First-principles data

Q: What does HSE give for O on N's site next to a vacancy of Ga in wurtzite GaN (P63mc) (charge 0, spin 1, about Cs symmetry, nucleus: Ga with 4 N at 1.93 to 1.94 Å, 1.93 Å from the atom with the most spin, mean of 2 alike) (remark: the ground state is unsure; the isotropic part lacks core polarization)?
A: The Fermi contact term for ⁶⁹Ga is -48.4 MHz and the axial hyperfine coupling constant b of ⁶⁹Ga (with A∥ = a + 2b) is 1.88 MHz.

Q: What does r2SCAN+rVV10 give for an O atom (in C5H9O2; bonded to C, and to Hf of the surface; one of 2 alike) of reacted tBuCOOH (split into C5H9O2 (on Hf) and H (on O)) on hydroxylated monoclinic HfO$_{2}$ (-111) facet with 2.3 terminal OH and 2.3 μ-OH groups per nm² (adsorbed at an areal density of 0.76/nm²) (remark: other products may be lower)?
A: The r(O-C) is 1.25 Å, the O(adsorbate)-Hf(surface) bond distance is 2.20 Å and the vertical offset Δz from the highest non-H atom of the pre-adsorption surface is 0.3 Å.

Q: What does LAK on r2SCAN geometries give for an In atom (bonded to 5 O; 3.72 Å from the defect) at interstitial H (charge -1; as H on metal; nearest metals Zn at 1.6 Å, Zn at 1.8 Å, Ga at 2.8 Å, Ga at 3.0 Å and In at 3.1 Å) in a-InGaZnO$_{4}$ model prepared by cooling at 3 K/ps (remark: such values missed their lab check, which had only other elements; a learned potential made the glass; usually not the lowest form at this charge)?
A: The ¹¹⁵In nuclear quadrupole coupling constant (C_Q) is 413 MHz.

Task: estimate the CCSD(T) with measured sublimation enthalpies and rev-vdW-DF2's formation energy of the solid result for the reaction Ta(CH3)3Cl2(g) + 6 SiH3Cl(g) → TaSi2(s) + 3 SiH2Cl2(g) + SiCl2(g) + 9/2 H2(g) + 3 CH4(g).
Answer: enthalpy change of the reaction at 298 K -3.22 eV

Q: What does transition-state theory on rev-vdW-DF2//r2SCAN+rVV10 give for acetone adsorbed on bare TiN(100) (1.16 nm² cell) (remark: not checked against measurements)?
A: The activation energy of non-dissociative desorption at 250 °C (Arrhenius) is 0.91 eV, the log10(k$_{des}$/s⁻¹) for molecular desorption at 150 °C is 8.0, the log10(k$_{des}$/s⁻¹) for molecular desorption at 250 °C is 10.1, the log10(k$_{des}$/s⁻¹) for molecular desorption at 350 °C is 11.5 and the log10(k$_{des}$/s⁻¹) for molecular desorption at 450 °C is 12.5.

Q: What does HSE give for a Ti interstitial (Ti$_{\mathrm{i}}$) in 4H-SiC (4H polytype, charge +1, spin 3/2, about C3v symmetry, nucleus: Si with 4 C at 1.79 to 1.98 Å and 1 Ti at 2.22 Å, 2.22 Å from the atom with the most spin, mean of 3 alike)?
A: The site spin magnetisation (Voronoi-cell integration) is 0.082 electrons, the s-projected spin magnetization within the atom's PAW sphere is 0.001 electrons, the p-orbital spin population in the atom's PAW sphere is 0.015 electrons and the d-orbital spin population in the atom's PAW sphere is 0.025 electrons.

Task: estimate the r2SCAN+rVV10 result for an α-In2Se3-type monolayer of Ga2S3 (at +4% biaxial strain, in a form with sixfold metals and the middle anion moved along a lattice vector, on the polar form's lattice) (remark: not checked against measurements).
Answer: relative energy (polar phase set to zero) 9.77 meV per 5-atom cell

Q: What does scalar-relativistic r2SCAN give for the N + Hg system (two neutral atoms in free space) (lowest electronic state found, unrestricted calculation)?
A: The difference between the numbers of majority- and minority-spin electrons at 0.5 Å is 1, the difference between the numbers of majority- and minority-spin electrons at 0.6 Å is 1, the difference between the numbers of majority- and minority-spin electrons at 0.7 Å is 1, the difference between the numbers of majority- and minority-spin electrons at 0.8 Å is 1, the difference between the numbers of majority- and minority-spin electrons at 0.9 Å is 1 and the difference between the numbers of majority- and minority-spin electrons at 1 Å is 1.